DFT results

## rhombohedral Ag3TeS3F (space group R3m)
PBEsol+D3 results
hole effective mass (harmonic mean over directions): 0.569 m_0

## rosiaite-type PbSb2O6, -3% isotropic strain within the (0001) plane
PBEsol results
hole effective mass (harmonic mean over directions): 0.624 m_0
ΔE vs. the undeformed cell: 23.52 meV per atom
average of the two in-plane principal stresses (tension taken as positive): -8.495 GPa

## hexagonal SiO2 (space group P6_322), ε_[0001] = -2.4%, uniaxial
r2SCAN results
hole effective mass (harmonic mean over directions): 1.631 m_0
ΔE vs. the undeformed cell: 6.672 meV per atom
uniaxial stress (tension positive): -5.491 GPa

## trigonal CdS (space group P3m1), with the lattice vectors of HgS
r2SCAN+rVV10 results
hole effective mass (harmonic mean over directions): 0.365 m_0
expt.: unstrained CdS (wurtzite, P63mc): hole mass = 0.8 m_e

## Al2TeSe2 (space group P1)
MGGAC results
remark: doubtful
hole effective mass (harmonic mean over directions): 0.836 m_0

## orthorhombic LiMgFeO3 (space group Imm2), ε_[001] = -1.5%, uniaxial
r2SCAN results
remark: doubtful
hole effective mass (harmonic mean over directions): 1.465 m_0

## cubic LiNbRuGe (space group F-43m)
PBEsol results
hole effective mass (harmonic mean over directions): 0.588 m_0
Hill-averaged shear modulus G_H: 84.17 GPa
Young's modulus E in the Hill approximation: 219.0 GPa
C11: 249.7 GPa
C12: 149.9 GPa

## triclinic C5H5N3S (space group P-1)
rVV10 results
remark: doubtful
hole effective mass (harmonic mean over directions): 3.765 m_0

## Hf2Ti2SnS10 (space group C2/m), +2.4% biaxial strain in the (100) plane, other dimensions held
r2SCAN+D3(BJ) results
hole effective mass (harmonic mean over directions): 0.802 m_0
ΔE vs. the undeformed cell: 8.866 meV per atom
average of the two in-plane principal stresses (tension taken as positive): 2.831 GPa

## hexagonal CsSrCO3F (space group P-6m2), -3% (11-20) biaxial strain, out-of-plane dimension fixed
TASK results
remark: doubtful
hole effective mass (harmonic mean over directions): 2.255 m_0

## Mg3ZnN2O (space group P4/mmm)
r2SCAN results
remark: doubtful
hole effective mass (harmonic mean over directions): 1.187 m_0

## monoclinic Cd2Al3GaTe8 (space group C2)
PBEsol results
hole effective mass (harmonic mean over directions): 0.268 m_0

## trigonal InScN2 (space group P-3m1)
HSE06 results
remark: doubtful
hole effective mass (harmonic mean over directions): 0.937 m_0

## tetragonal PbMoO4 (space group I4_1/a), at a pressure of 16 GPa
SCAN results
hole effective mass (harmonic mean over directions): 0.962 m_0

## monoclinic Li2BaSnSTeSe2 (space group Cm)
AM05 results
hole effective mass (harmonic mean over directions): 0.736 m_0

## monoclinic Pb7STe6 (space group C2/m), +1% (001) biaxial strain, out-of-plane dimension fixed
r2SCAN results
remark: doubtful
hole effective mass (harmonic mean over directions): 0.150 m_0